r2SCAN meta-GGA gives dissolved Bi in TaN (space group P-62m) (rich limits set by the pure elements or spontaneous vacancies, ignoring other compounds) (remark: this method missed its lab check; may not be converged with the cell's size; this route is in doubt) an equilibrium activation energy Q for diffusion via Ta vacancies in the Ta-rich limit, measured from its lowest-energy site of 7.65 eV and an equilibrium activation energy Q for diffusion via Ta vacancies in the N-rich limit, measured from its lowest-energy site of 4.95 eV.